Simulation summary

[r2SCAN] GaBN₂ (P4̄m2): incompressibility = 270 GPa
[HSE06+D3(BJ)] 1T-HfSe2 (P-3m1), at 1 GPa (remark: without LO-TO splitting): highest phonon wavenumber at q = 0 (without LO–TO splitting) = 236 cm⁻¹